DFT results

r2SCAN meta-GGA predicts that Cl on Se's site next to Cl on Se's site in 2H-WSe2 [P63/mmc] (2H polytype, at the measured lattice, charge 0, D3h symmetry) (remark: the structure may be metastable in r2SCAN) has a mean distance from Cl to 3 W neighbours (for the other of the defect's two Cl) of 2.522 Å, a mean distance from Cl to 3 W neighbours (for one of the defect's two Cl) of 2.522 Å and a net spin moment of 0 μB.